Crystal & System & Functional & Remark & Result \\
\hline
gas-phase reaction Sr(allyl)2 → Sr(allyl) + allyl & - & CCSD(T)//PBE0-D3(BJ) & not checked against measurements; the program warned about an electronic state & bond dissociation enthalpy at 298 K 236.2 kJ/mol \\
gas-phase reaction Ir(EtCp)(cod) → Ir(cod) + EtCp & cod: 1,5-cyclooctadiene & ωB97M-V//PBE0-D3(BJ) & not checked against measurements & bond dissociation enthalpy at 298 K 481.6 kJ/mol; Gibbs energy of reaction at 298 K and 1 bar 415 kJ/mol; Gibbs energy of reaction at 500 K and 1 bar 368 kJ/mol; Gibbs energy of reaction at 700 K and 1 bar 322 kJ/mol \\
gas-phase reaction Si(SiCl3)(OMe)3 → Si(OMe)3 + SiCl3 & - & CCSD(T)//PBE0-D3(BJ) & - & bond dissociation enthalpy at 298 K 347.3 kJ/mol \\
gas-phase reaction CuCl(vtms) → CuCl + SiMe3(vinyl) & vtms: vinyltrimethylsilane & ωB97M(2)//PBE0-D3(BJ) & this method missed its lab check & bond dissociation enthalpy at 298 K 200.5 kJ/mol \\
gas-phase reaction Ag(allyl) → Ag + allyl & - & CCSD(T)//PBE0-D3(BJ) & not checked against measurements; the program warned about an electronic state & bond dissociation enthalpy at 298 K 132.4 kJ/mol \\
gas-phase reaction HfCl(OMe)3 → HfCl(OMe)2 + OMe & - & ωB97M(2)//PBE0-D3(BJ) & not checked against measurements & bond dissociation enthalpy at 298 K 495.1 kJ/mol \\
the gas-phase reaction AlEt3(NH3) → AlEt3 + NH3 & - & ωB97M-V//PBE0-D3(BJ) & this method missed its lab check & bond dissociation enthalpy at 298 K 98.4 kJ/mol; Gibbs energy of reaction at 298 K and 1 bar 56 kJ/mol; Gibbs energy of reaction at 500 K and 1 bar 27 kJ/mol; Gibbs energy of reaction at 700 K and 1 bar -1 kJ/mol \\
gas-phase reaction BH2(OSiMe3) → BH2 + OSiMe3 & - & ωB97M(2)//PBE0-D3(BJ) & not checked against measurements & bond dissociation enthalpy at 298 K 640.7 kJ/mol \\
gas-phase reaction AlMe2(dmae) → AlMe2 + dmae & dmae: 2-dimethylaminoethoxo & r2SCAN-D4//PBE0-D3(BJ) & not checked against measurements & bond dissociation enthalpy at 298 K 525.1 kJ/mol \\
the gas-phase reaction SiH3(GeH3) → SiH3 + GeH3 & - & ωB97M-V//PBE0-D3(BJ) & - & bond dissociation enthalpy at 298 K 303.9 kJ/mol; Gibbs energy of reaction at 298 K and 1 bar 258 kJ/mol; Gibbs energy of reaction at 500 K and 1 bar 226 kJ/mol; Gibbs energy of reaction at 700 K and 1 bar 196 kJ/mol \\
gas-phase reaction GeH3(iPr) → GeH3 + iPr & - & r2SCAN-D4//PBE0-D3(BJ) & - & bond dissociation enthalpy at 298 K 268.2 kJ/mol \\
gas-phase reaction Nb(tBu)Cl4 → NbCl4 + tBu & - & ωB97M-V//PBE0-D3(BJ) & not checked against measurements & bond dissociation enthalpy at 298 K 109.3 kJ/mol; Gibbs energy of reaction at 298 K and 1 bar 50 kJ/mol; Gibbs energy of reaction at 500 K and 1 bar 10 kJ/mol; Gibbs energy of reaction at 700 K and 1 bar -29 kJ/mol \\
the gas-phase reaction Si(SiH3)F3 → Si(SiH3)F2 + F & - & CCSD(T)//PBE0-D3(BJ) & - & bond dissociation enthalpy at 298 K 668.6 kJ/mol \\
gas-phase reaction NCl → N + Cl & - & CCSD(T)//PBE0-D3(BJ) & not checked against measurements & bond dissociation enthalpy at 298 K 251.8 kJ/mol \\
gas-phase reaction Ir(MeCp)(cod) → Ir(cod) + MeCp & cod: 1,5-cyclooctadiene & PBE0-D3(BJ) & not checked against measurements & bond dissociation enthalpy at 298 K 461.8 kJ/mol; reaction entropy at 298 K and 1 bar 218 J/(mol K) \\
gas-phase reaction B(SiH3)3 → B(SiH3)2 + SiH3 & - & ωB97M(2)//PBE0-D3(BJ) & not checked against measurements & bond dissociation enthalpy at 298 K 343.4 kJ/mol \\
gas-phase reaction Ga(nacnac) → Ga + nacnac & nacnac: N,N'-dimethyl-2,4-pentanediiminato & r2SCAN-D4//PBE0-D3(BJ) & not checked against measurements & bond dissociation enthalpy at 298 K 388.8 kJ/mol \\
gas-phase reaction As(vinyl)Cl2 → AsCl2 + vinyl & - & r2SCAN-D4//PBE0-D3(BJ) & not checked against measurements & bond dissociation enthalpy at 298 K 270.5 kJ/mol \\
gas-phase reaction SnMe3(dmae) → SnMe3 + dmae & dmae: 2-dimethylaminoethoxo & CCSD(T)//PBE0-D3(BJ) & not checked against measurements & bond dissociation enthalpy at 298 K 367.4 kJ/mol \\
gas-phase reaction SiMe3(NEtMe) → SiMe2(NEtMe) + Me & - & ωB97M(2)//PBE0-D3(BJ) & - & bond dissociation enthalpy at 298 K 384.3 kJ/mol \\
gas-phase reaction Ta(OMe)5 → Ta(OMe)4 + OMe & - & CCSD(T)//PBE0-D3(BJ) & not checked against measurements & bond dissociation enthalpy at 298 K 440.3 kJ/mol \\
gas-phase reaction SeMeCl → SeMe + Cl & - & ωB97M-V//PBE0-D3(BJ) & - & bond dissociation enthalpy at 298 K 257.0 kJ/mol; Gibbs energy of reaction at 298 K and 1 bar 222 kJ/mol; Gibbs energy of reaction at 500 K and 1 bar 198 kJ/mol; Gibbs energy of reaction at 700 K and 1 bar 174 kJ/mol \\
the gas-phase reaction NbCl5(py) → NbCl5 + pyridine & py: pyridine & PBE0-D3(BJ) & not checked against measurements & bond dissociation enthalpy at 298 K 106.6 kJ/mol; reaction entropy at 298 K and 1 bar 171 J/(mol K) \\
gas-phase reaction Si(NCO)4 → Si(NCO)3 + NCO & - & ωB97M(2)//PBE0-D3(BJ) & not checked against measurements & bond dissociation enthalpy at 298 K 523.2 kJ/mol \\